Calculated properties

| compound | system | method | remark | result |
|---|---|---|---|---|
| N vacancy close to the GaN(1-100)/Si₃N₄ interface | 1.3 Å into the amorphous Si3N4 from interface 2, at a site bonded to 3 Si | DFT-HSE06 | one site in one model; one charge is only metastable; not converged with the cell's size; this method missed its lab check | defect level (+1/-1) above E_V of a-Si₃N₄ 2.77 eV; E_C − E_t (+1/-1, a-Si₃N₄) 1.68 eV; defect transition level (0/-1) above E_V of GaN 3.44 eV; thermodynamic transition level (0/-1), energy below the conduction band edge of GaN -0.23 eV; defect level (0/-1) above E_V of a-Si₃N₄ 2.45 eV; E_C − E_t (0/-1, a-Si₃N₄) 2.00 eV |
| silicon dangling bond back-bonded to three N atoms with an S atom added, near the interface of SiO₂ on Si₃N₄ | 6.8 Å into the amorphous Si3N4 from interface 1 | DFT-HSE06 | one site in one model; a metastable level; a lower structure may be missing; the passivant also bonds to other atoms; this method missed its lab check | defect level (-2/-3) above E_V of a-Si₃N₄ 2.63 eV |